{"formula": "Sc2SiTe5Y3", "sg": "C2/m", "case": "(010) plane strained biaxially by +1.6%", "xc": "r2SCAN", "longest Si–neighbour distance in the first coordination sphere [Å]": 2.984, "(010) out-of-plane strain [%]": -0.505}
{"formula": "Ni2Si", "sg": "Pnma", "case": "+1% uniaxial strain along [010]", "xc": "r2SCAN", "longest Si–neighbour distance in the first coordination sphere [Å]": 2.669, "⟨ε_⊥⟩ [%]": -0.373}
{"formula": "orthorhombic tridymite (O2Si)", "sg": "C2221", "xc": "PBEsol", "longest Si–neighbour distance in the first coordination sphere [Å]": 1.621}
{"formula": "SnGeSi4C4", "sg": "Cm", "case": "at 6 GPa", "xc": "r2SCAN", "longest Si–neighbour distance in the first coordination sphere [Å]": 1.928, "relative volume variation [%]": -3.343}
{"formula": "open-framework Si (Si24)", "case": "+1.6% strain applied along the [001] axis", "xc": "HSE06", "longest Si–neighbour distance in the first coordination sphere [Å]": 2.385, "⟨ε_⊥⟩ [%]": -0.281}
{"formula": "Si5Ge4Sn", "sg": "Imm2", "case": "+1.2% uniaxial strain along [001]", "xc": "HSE06", "longest Si–neighbour distance in the first coordination sphere [Å]": 2.553, "⟨ε_⊥⟩ [%]": -0.315}
{"formula": "Si2Ta", "sg": "C2/m", "case": "-2% strain applied along the [001] axis", "xc": "r2SCAN", "longest Si–neighbour distance in the first coordination sphere [Å]": 2.811, "⟨ε_⊥⟩ [%]": 0.305}
{"formula": "orthorhombic CoMnSi", "sg": "Pnma", "case": "(001) plane strained biaxially by +2%", "xc": "PBEsol", "longest Si–neighbour distance in the first coordination sphere [Å]": 2.549, "(001) out-of-plane strain [%]": -1.506}
{"formula": "Rb2SiSb2", "sg": "Ibam", "xc": "HSE06", "longest Si–neighbour distance in the first coordination sphere [Å]": 2.604}
{"formula": "orthorhombic antiperovskite OSiSr3", "case": "(001) plane strained biaxially by +2.4%", "xc": "r2SCAN", "longest Si–neighbour distance in the first coordination sphere [Å]": 3.584, "(001) out-of-plane strain [%]": -1.492}
{"formula": "ZrNbSiGe", "sg": "Pmmm", "case": "+0.5% biaxial strain in the (100) plane", "xc": "r2SCAN", "longest Si–neighbour distance in the first coordination sphere [Å]": 2.684, "(100) out-of-plane strain [%]": -0.403}
{"formula": "GeO6Si2", "sg": "C222", "case": "(001) plane strained biaxially by +0.8%", "xc": "r2SCAN", "longest Si–neighbour distance in the first coordination sphere [Å]": 1.614, "(001) out-of-plane strain [%]": -0.993}